First-principles data

formula & system & functional & remark & O-H bond distance [Å] & O-Al bond distance [Å] & oxygen–silicon bond distance to the adsorbate [Å] & d(H···O) of the donated H-bond [Å] \\
\hline
Al$_{2}$O$_{3}$(0001) (α phase, hydroxylated, terminal OH: 5.1 nm⁻², bridging OH: 5.1 nm⁻²) & surface O atom (bonded to H and Al, and to Si of the adsorbate; donating an H bond to O; 0.1 Å below the adsorbate-free surface's top heavy atom) beside reacted SiMe3Cl (split into C3H9Si (on O) and Cl (on Al)), coverage 0.73 × 10¹⁴ cm⁻² & r²SCAN+rVV10 & other products may be lower & 0.98 & 1.98 & 1.72 & 2.11 \\